[HSE06 on r2SCAN+rVV10 geometries] Sc-substituted AlN in the rocksalt structure (Sc cation-site fraction 25%), stress-free, one quasi-random Al36Sc12N48 cell (remark: the same calculation in r2SCAN+rVV10 missed its lab check): total energy relative to the wurtzite structure = 92.2 meV per formula unit
[transition-state theory on r2SCAN+rVV10] amorphous Ta2O5 with 4.7 OH per nm², tricarbonyl(trimethylenemethane)ruthenium adsorbed on a full inhibitor layer of trimethoxy(propyl)silane (bound by Si(nPr)(OMe)3 + H* → SiC5H13O2* + CH4O; 1.6 per nm²), 1.27 nm² cell (remark: not checked against measurements; one patch of a glass that a learned potential made; the slab has a lower form; with estimated vibrations): Arrhenius Ea for molecular desorption at 250 °C = 0.58 eV, log10(ν_des / s⁻¹) for desorption of the intact molecule at 250 °C = 17.6, lg(k_des/s⁻¹), molecular desorption, T = 150 °C = 10.6, lg(k_des/s⁻¹), molecular desorption, T = 250 °C = 11.9, lg(k_des/s⁻¹), molecular desorption, T = 350 °C = 12.8
[r2SCAN] amorphous phase of InGaZnO4 (3 K/ps quench), In atom (bonded to 6 O; to 5 O without the defect; 3.48 Å from the defect) at interstitial H (charge -1; as H on metal; nearest metals Zn at 1.6 Å, Zn at 1.8 Å, Ga at 3.0 Å, Zn at 3.4 Å and Zn at 3.4 Å) (remark: not checked against measurements; a learned potential made the glass; usually not the lowest form at this charge; includes a lasting rearrangement of the glass; without the cell's charged background, about 0.2 eV higher per unit of positive charge; with the core hole its sign may differ): initial-state In 1s core-level binding energy shift relative to the In average in the defect-free film = 0.26 eV, In 1s binding energy shift without final-state effects, relative to the same atom in the absence of the defect = -0.17 eV
[HSE06 on r2SCAN geometries] amorphous indium-zinc oxide (1:3 In:Zn), Zn atom (bonded to 4 O; 3.44 Å from the defect) at interstitial H (charge +1; as a hydroxyl; nearest metals Zn at 2.5 Å, Zn at 2.5 Å, Zn at 2.5 Å, Zn at 2.6 Å and Zn at 2.7 Å) (remark: such values missed their lab check; a learned potential made the glass): C_Q (e²qQ/h) of ⁶⁷Zn = 24.7 MHz
[DD-r2SCAN] alpha-Al2O3, native O interstitial next to Cl at the O position, in its lowest form at each charge (remark: not checked against measurements): trap level Et − Ev (+/−) = 4.90 eV, pressure coefficient of ε(+1/-1) − EV = 1 meV/GPa, linear pressure coefficient of E_CBM − ε(+1/-1) = 49 meV/GPa
[PBEsol] Ru2Al3 (I4/mmm, #139), randomly distributed Al_Ru substitutional defects, 3.0 per 100 lattice sites, or 8% of the Ru sites: typical dNN(Ru–Ru) = 3.03 angstrom, typical shortest Ru–Al distance for each Ru atom = 2.50 angstrom, typical dNN(Al–Al) = 2.68 angstrom
[PBEsol] polar orthorhombic (Pca21) HfO2 with Sr on 3.12% of the cation sites and compensating vacancies on 1.56% of the O sites, (111) film at -3% biaxial strain, one quasi-random Hf31SrO63 cell, uniform polarization reversal through the tetragonal structure (remark: not checked against measurements; the tetragonal structure is no minimum here, so the path may pass by others): ferroelectric switching energy barrier = 54.0 meV per formula unit, total energy change on polarization reversal with the dopant configuration frozen = 42.4 meV per formula unit, spontaneous polarization Ps (half the switched charge along c) = 54.5 μC/cm2
[harmonic transition-state theory on RPBE//rev-vdW-DF2] COOH(a) → CO2(a) + H(a) on the Mo(321) facet: decadic logarithm of the forward rate coefficient in s⁻¹ at 200 °C = 5.7, decadic logarithm of the forward rate coefficient in s⁻¹ at 300 °C = 6.9, decadic logarithm of the forward rate coefficient in s⁻¹ at 400 °C = 7.7, log10 of the reverse rate coefficient in s⁻¹ per surface site at 300 °C, for unit coverages of the reacting species = -2.4
[r2SCAN] Cu substituting for Al at the Σ3 (112)[1-10] symmetric tilt grain boundary in L12 Al3Sc, 0.61 solute atoms per nm² (remark: not checked against measurements; the solute's site lies off the boundary plane): segregation energy from the same sort of site in bulk Al3Sc (negative if bound) at the most stable site = -0.03 eV
[ωB97M-V without VV10//ωB97X-D3(BJ)] gaseous GeCl3(OMe), name: trichloro(methoxy)germane: permanent dipole moment (PDM) = 1.62 D
[DD-RSH-CAM] α-quartz GeO2 (P3121), P on Ge's site: dNN(P–O) at q = +1 = 1.51 angstrom, P dopant offset from the lattice site at q = +1 = 0.09 angstrom, dNN(P–O) at q = -1 = 1.58 angstrom, P dopant offset from the lattice site at q = -1 = 0.10 angstrom
[RPBE + transition-state theory with r2SCAN vibrations] AuAl (P21/m), interstitial Al, cell with β = 92° (remark: the same calculation in r2SCAN missed its lab check on diffusion in compounds; a lower path may exist): log10 of the defect diffusion coefficient Dd in cm²/s at 300 °C across (100) = -4.6
[HSE06-D3(BJ)//r2SCAN+rVV10] otherwise H-saturated Si(111), reaction B2H6(g) → BH3* + BH3(g) (dissociative adsorption) at two neighbouring top atoms (bare Si and bare Si), 1.15 nm² cell (remark: r2SCAN+rVV10 missed its lab check on barriers; a lower path may exist; the products lie above the transition state; the saddle covers only part of the step): energy barrier measured from the adsorbed state = 0.45 eV, energy of the transition state above the separated reactants = 0.09 eV, max(Ej − Ei) over all states i and later states j of the reaction path, including the desorbed state = 1.25 eV
[RPBE] S solute atom at the [0001]-tilt Σ7 (21-30) symmetric GB in hexagonal close-packed Ru, one solute atom per 0.61 nm² (remark: only its sign in r2SCAN was checked against measurements; the host has moments that may be an artifact): change in Griffith work of interfacial separation per solute atom (Rice-Wang, negative if embrittling), solute at the energetically preferred site on either fracture surface = -2.68 eV
[PBEsol ΔSCF on r2SCAN geometries] orthorhombic Hf0.5Zr0.5O2 MIM structure with W(001) electrodes, Zr atom (bonded to 5 O at 2.11 to 2.31 Å and 1 W at 3.58 Å; 2.1 Å into the orthorhombic Hf0.5Zr0.5O2 from the electrode's outer plane that the polarization points away from) in a stack (remark: atoms' shifts narrowly missed their lab check; one small model of the interface; a final state screened by an electron from the metal, up to 1 eV under the poorly screened one; the oxide's binding energies are probably too high): Zr 3d chemical shift with respect to ZrF4 vapour (solid's binding energy from the Fermi level, vapour's from the vacuum level) = -10.05 eV
[LAK on r2SCAN geometries] amorphous indium-gallium oxide (1:5 In:Ga), Ga atom (neighbours O at 1.85, 1.85, 1.88 and 1.90 Å; nearest metal Ga at 3.00 Å; 2.34 Å from the defect) at an O vacancy holding one H (charge 0; as H on metal; the missing O was bonded to 1 In and 3 Ga; nearest metals Ga at 1.9 Å, Ga at 2.1 Å, In at 2.3 Å, Ga at 2.3 Å and In at 3.5 Å) (remark: a learned potential made the glass; it may ionize in a larger cell; this form is never the stable one in HSE06): s-orbital spin population in the atom's PAW sphere = 0.003 electrons, p-projected spin density integrated over the atomic PAW sphere = 0.004 electrons, local d spin magnetization in the PAW sphere = 0.003 electrons